{"compound": "AgLi2AsTe4", "space_group": "I-42m", "method": "r2SCAN", "calculated band gap [eV]": 0.42}